Simulation summary

bare Pt(111), O atom (in C4H10AlO; bonded to C and Al, and to Pt of the surface) of the adsorbed product of the step AlMe2(OiPr) → AlMe(OiPr)* + Me*, coverage 0.94 per nm² by RPBE ΔSCF on r2SCAN+rVV10 geometries (remark: its lab check passed, but had no case like this; the program warned about the relaxation's electronic state; the product may have lower forms) → EB(O 1s) (EF = 0, calibrated to one experimental line) 530.55 eV
ZrN/Al₀.₇₅Y₀.₂₅N/ZrN stack in short circuit ((0001)-oriented wurtzite film, Zr-terminated (111) electrodes), t = 8 cation layers, ordered zigzag chains of minority cations, ZrN (B1) strained to film, monodomain, abrupt interfaces, layers numbered along +P by r2SCAN+rVV10 (remark: not checked against measurements) → mean QTAIM charge of the cations in cation plane 7 2.28 e, mean QTAIM charge of the cations in cation plane 8 1.49 e
GaAs in F-43m, Si on As's site at the Ga core of the perfect 60° dislocation, Burgers vector 1/2⟨110⟩, line along ⟨110⟩, glide plane (111), core structure: glide set, with a 5/7 ring and a single period, one defect per 16.0 Å of line by DFT-r2SCAN (remark: this method missed its lab check in Si; includes the potential of a charged line, which depends on the cell) → defect–dislocation binding energy for q = -1, positive for attraction 0.36 eV
initial complex of ZrHCl₃ with AlH₃ on the gas-phase ligand-exchange pathway to ZrH₂Cl₂ + AlH₂Cl, spin singlet by r2SCAN-D4//ωB97X-D3(BJ) (remark: not checked against measurements) → H_rel (298 K, separated reactants as zero) -164.2 kJ mol⁻¹
cubic Y₂O₃, oxygen–yttrium divacancy, charge -2, spin 1/2, on the Y site with 6 O at a mean 2.28 Å, about C1 symmetry, nucleus: O with 4 Y at 2.25 to 2.35 Å, 2.35 Å from the atom with the most spin by DFT-HSE06 → principal component of A(¹⁷O) with the smallest absolute value -8.81 MHz, oxygen-17 hyperfine interaction tensor eigenvalue with the middle absolute value -8.96 MHz, largest-magnitude principal value of the ¹⁷O hyperfine tensor -16.6 MHz, core correction A1c to the ¹⁷O Fermi-contact hyperfine coupling 1.64 MHz
outward hopping of C atoms at the RuAl(110) surface with Al/Ru termination, θ_C = 1.3 nm⁻², IS: lowest subsurface minimum at depth ≤ 2.15 Å, FS: lowest on-surface minimum by rev-vdW-DF2 + harmonic transition-state theory (remark: not checked against measurements) → log₁₀[k(200 °C)/s⁻¹] 7.2, log₁₀[k(300 °C)/s⁻¹] 8.2, log₁₀[k(400 °C)/s⁻¹] 9.0
gaseous AlF2Cl, name: chlorodifluoroaluminium by binary-encounter-Bethe (BEB) theory on G0W0 levels//ωB97X-D3(BJ) (remark: not checked against measurements) → Maxwellian-averaged ionization rate coefficient at an electron temperature of 2 eV 5.1e-17 m³/s, Maxwellian-averaged ionization rate coefficient at an electron temperature of 3 eV 6.7e-16 m³/s, Maxwellian-averaged ionization rate coefficient at an electron temperature of 5 eV 6.2e-15 m³/s, Maxwellian-averaged ionization rate coefficient at an electron temperature of 10 eV 4.1e-14 m³/s
clean monoclinic HfO₂(1̄11) substrate after CF₃ adsorption, associative (non-dissociative) adsorption at 0.76 nm⁻² by r2SCAN+rVV10 (remark: not checked against measurements) → binding energy to the surface (negative if bound) -1.30 eV
the reaction NiCp2* → Ni(cyclo[CCHCHCHCH])(Cp)* + H* on Al-terminated Ni2Al3(10-11) by harmonic transition-state theory on optB88-vdW//rev-vdW-DF2 (remark: the same calculation in rev-vdW-DF2 missed its lab check on barriers) → log10 of the forward rate constant in s⁻¹ at 200 °C 0.6, log10 of the forward rate constant in s⁻¹ at 300 °C 2.8, log10 of the forward rate constant in s⁻¹ at 400 °C 4.4, log10(k_rev/s⁻¹) at 300 °C, per site at unit coverages -20.0, log10 of the fraction of gas-phase collisions with the surface that lead to reaction at 300 °C 0.0
intermediate of the gas-phase ligand exchange Ti(CH3CH(CH3)O)4 + BH3 → TiH(CH3CH(CH3)O)3 + BH2OCH(CH3)2, singlet spin state, old bonds retained alongside the new by PW6B95-D3(BJ)//ωB97X-D3(BJ) (remark: not checked against measurements) → H_rel (298 K, separated reactants as zero) -123.2 kJ mol⁻¹
rutile GeO₂ in #136, complex formed by Sb replacing Ge and a missing Ge atom, most stable configuration of each charge state by DFT-r2SCAN (remark: not checked against measurements) → defect relaxation volume in charge state -3 at EF = E_VBM 13.7 Å3, relaxation volume ΔV_rel of the -3 charge state, Fermi energy at the conduction band edge -11.0 Å3, rate of change of the formation energy with equibiaxial tensile strain in (001), charge -3, Fermi level at the top of the valence band -353 meV/%, formation energy strain slope, uniaxial tension ∥ [100], q = -3, EF − E_VBM = 0 -93 meV/%
amorphous oxide of In and Zn in the atomic ratio 1:2, O atom (bonded to 1 In and 3 Zn at 1.96 to 2.16 Å), melt-quench model no. 5, without defects by HSE06 on r2SCAN geometries (remark: such values missed their lab check; a learned potential made the glass) → C_Q(¹⁷O) 0.84 MHz
one Co atom adsorbed on the Ti(0001) slab with an applied equibiaxial tensile strain of 1.5% by DFT-PBEsol (remark: the same calculation in r2SCAN+rVV10 missed its lab check on metal adatoms; functionals disagree on its spin; one such structure, met by chance) → adsorption energy vs. the gas-phase atom in the incorporated or restructured geometry -6.200 eV
amorphous oxide of Ga and Zn in the atomic ratio 1:5, O atom (bonded to 1 Ga and 3 Zn; 3.80 Å from the defect) at interstitial H (charge -1; as a hydroxyl; nearest metals Zn at 2.5 Å, Zn at 2.5 Å, Zn at 2.8 Å, Zn at 2.9 Å and Ga at 3.0 Å) by DFT-r2SCAN (remark: not checked against measurements; a learned potential made the glass; metals trap two of the electrons, and in HSE06 such forms are almost never as stable as charge +1; includes a lasting rearrangement of the glass; without the cell's charged background, about 0.2 eV higher per unit of positive charge; with the core hole its sign may differ) → O 1s XPS binding energy shift (initial-state approximation) referenced to the mean of all O sites in the defect-free film 0.75 eV, change in the atom's initial-state O 1s binding energy on introducing the defect 0.34 eV
surface step CH₃NC(CH₃)NC* + O* → CH₂NC(CH₃)NC* + OH* on the (0001) face of cobalt by RPBE//rev-vdW-DF2 → Ea relative to separately adsorbed reactants 1.50 eV
amorphous oxide of Ga and Zn in the atomic ratio 5:1, Ga atom (bonded to 5 O; 2.95 Å from the defect) at interstitial H (charge -1; as a hydroxyl; nearest metals Ga at 2.5 Å, Zn at 2.6 Å, Ga at 2.7 Å, Zn at 2.8 Å and Ga at 3.0 Å) by LAK on r2SCAN geometries (remark: such values missed their lab check; a learned potential made the glass; metals trap two of the electrons) → ⁷¹Ga NMR quadrupolar coupling parameter C_Q -22.5 MHz
MgZn7Se8 in F-43m, Ni on Mg's site, an ordered alloy by DFT-r2SCAN → nickel Bader net charge at a total defect charge of +1 0.71 e, nickel Bader net charge at a total defect charge of 0 0.72 e, nickel Bader net charge at a total defect charge of -1 0.45 e
F at an interstitial site in amorphous Ga-Zn oxide (Ga:Zn = 2:1 at. ratio), at a site where it rests at charge -1 as a fluoride ion, with F bonded to Ga at 1.84 Å, Fermi level at the conduction band minimum, against ½F2 by DFT-r2SCAN (remark: a learned potential made the glass; not checked against measurements; one site in one model) → energy required to form the defect in charge state -1 -3.18 eV
H at an interstitial site in amorphous In-Nb oxide (In:Nb = 5:1 at. ratio), charge -1 (hydroxyl), O–In bond lengths 2.18, 2.25 and 2.46 Å, H to next O 1.79 Å by DFT-r2SCAN (remark: a learned potential made the glass; this method's wavenumbers just missed their lab check) → O-H stretching vibration wavenumber without anharmonic correction 3425 cm⁻¹, r(O–H) 0.981 Å, Bader atomic charge of H 0.59 e
cristobalite-like GeSe₂ in #122, Ru replacing Ge, at the chemical-potential limit giving the lowest formation energy, Δμ(Ru) = -0.8 eV, Δμ(Ge) = -0.06 eV (elemental references) by r2SCAN+rVV10 with HSE06 band edges (remark: not checked against measurements) → formation energy at the VBM for charge state +2 1.61 eV, formation energy at the VBM for charge state +1 1.52 eV, formation energy at the VBM for charge state 0 2.19 eV, formation energy at the VBM for charge state -3 7.69 eV, defect formation enthalpy with the Fermi energy at midgap 2.19 eV
polar orthorhombic (Pca21) HfO₂ with Ca on 6.25% of the cation sites and compensating vacancies on 3.12% of the O sites, uniform switching with polar-spacer interchange, (111) film, ε_biax = +2%, one quasirandom Hf₃₀Ca₂O₆₂ cell by HSE06 on r2SCAN+rVV10 geometries → calculated bandgap (at the transition state) 5.50 eV
baddeleyite (ZrO₂), complex formed by Hf replacing Zr and La replacing Zr, charge state 0, total spin 1/2, approximate point group C1 by DD-PBE0 on HSE06 geometries (remark: a lower, rearranged state exists) → N↑ − N↓ summed over all Hf atoms -0.01 electrons, N↑ − N↓ summed over all La atoms 0.02 electrons, N↑ − N↓ summed over all O atoms 1.01 electrons, N↑ − N↓ summed over all Zr atoms -0.01 electrons
Ni substitutionals on Ti sites at the (113) TB in C54 TiSi₂, 1.4 solute atoms nm⁻², cell setting with a shortest and c longest by DFT-r2SCAN (remark: not checked against measurements) → segregation energy relative to the equivalent site in bulk TiSi₂ (negative if bound), most stable site -1.89 eV
fluorinated α-Al₂O₃(0001), θ(F) = 10.2 nm⁻², ligand transfer F* + HCOOH → HCOO* + HF, which hands HCOO to a top Al atom (originally bonded to 2 O and 2 F), 1.37 nm² supercell by transition-state theory on RPBE//r2SCAN+rVV10 (remark: r2SCAN+rVV10 missed its lab check on barriers; a lower path may exist; the starting site has a lower form) → log10 of the rate per empty site in s⁻¹ for gas-phase reactant at 1 Torr crossing the barrier at 350 °C -3.4, log10 of the rate constant (s⁻¹) from the adsorbed state at 150 °C -2.3, log10 of the rate constant (s⁻¹) from the adsorbed state at 250 °C 0.6, log10 of the rate constant (s⁻¹) from the adsorbed state at 350 °C 2.6
SiHCl₃ adsorbed on fluorinated rutile SnO₂(110) with 4.7 terminal and 4.7 bridging F per nm², associative (non-dissociative) adsorption at 0.78 nm⁻² by ωB97M-V//r2SCAN+rVV10 (remark: not checked against measurements; depends on the slab's thickness; at best metastable, as a reacted form is lower in r2SCAN+rVV10) → binding energy to the surface (negative if bound) -0.43 eV
an extra Re atom in amorphous Ta50N32O18, relaxed from the largest voids, mean over sites by RPBE on r2SCAN geometries (remark: the same calculation in r2SCAN missed its lab check; a learned potential made the glass; the glass settled further at some sites; single hops understate the barrier to diffusion) → Em of the easiest single hop 1.40 eV, saddle-point solution energy of the lowest-barrier hop vs. bulk Re 3.28 eV
tetragonal P4mm PbZr₀.₅Ti₀.₅O₃(001) ferroelectric capacitor with Rh(001) electrodes under short-circuit boundary conditions, 16 cation planes thick, ending in (Zr,Ti)O2 below and PbO above, ordered alloy, fcc Rh strained to fit the film, single domain, polarized away from the top interface by PBEsol on r2SCAN+rVV10 geometries (remark: the same calculation in HSE06 missed its lab check; the electrode is strained by up to 6.0%; an interface reacted) → Φn (P pointing away from the interface) 1.02 eV, electron Schottky barrier height with polarization pointing toward the interface 0.59 eV, EF − EV at the interface that the polarisation points away from 1.37 eV, p-type SBH (polarization into the interface) 1.80 eV
bulk CuCl2 in C2/m, etch reaction CuCl2(s) + 2 CNCH3(g) → CuCl2(CNCH3)2(g) by HSE06-D3(BJ)//r2SCAN+rVV10 (remark: only r2SCAN+rVV10 has a lab check's verdict) → overall reaction energy, normalised to the number of atoms removed 0.07 eV
the aqueous equilibrium [ScCl(H2O)5]²⁺ + Cl⁻ ⇌ [ScCl2(H2O)5]⁺ by ωB97M-V/SMD//B3LYP-D4 with 12 explicit outer waters (remark: this method missed its lab check; the method's mean absolute error on like measurements is 2.5 log units) → log10 of the association constant at 25 °C -0.4, standard-state reaction Gibbs free energy (25 °C) 2.3 kJ mol⁻¹
a-InGaZnO (In:Ga:Zn = 2:1:2), O atom (bonded to 2 Ga and 1 Zn; 3.81 Å from the defect) at an O vacancy holding one H (charge +1; as H on metal; the missing O was bonded to 2 In and 1 Zn; nearest metals In at 2.1 Å, Zn at 2.5 Å, Zn at 2.6 Å, In at 2.7 Å and Zn at 3.2 Å) by HSE06 on r2SCAN geometries (remark: such values missed their lab check; a learned potential made the glass; the sign means little, as η is near 1) → C_Q(¹⁷O) 5.20 MHz
rutile (TiO₂), complex formed by Ga replacing Ti and a missing O atom, charge 0, spin 1/2, about C1 symmetry, nucleus: O with 3 Ti at 1.86 to 2.02 Å, 2.02 Å from the atom with the most spin by PBEsol on HSE06 geometries (remark: the defect's images may have set the spin's place) → ¹⁷O isotropic hyperfine coupling constant 4.33 MHz, ¹⁷O dipolar hyperfine coupling T (A∥ = a_iso + 2T) -1.97 MHz, spin density integrated over the atom's Voronoi cell 0.011 electrons
I elimination from adsorbed SiH₂I₂ to adsorbed SiH₂I on Si-terminated PtSi(011) (lattice axes b < a < c) carrying 5.1 F/nm², supercell area of 1.58 nm² by harmonic transition-state theory on optB88-vdW//rev-vdW-DF2 (remark: the same calculation in rev-vdW-DF2 missed its lab check on clean surfaces' barriers; it may split as it lands; the barrier may be too high, as the path starts above the reactants' lowest state; the surface itself rearranges; the layer rearranges into a higher form than its reference, and a lower one may exist) → log10 of the forward rate constant in s⁻¹ at 200 °C 2.2, log10 of the forward rate constant in s⁻¹ at 300 °C 4.1, log10 of the forward rate constant in s⁻¹ at 400 °C 5.4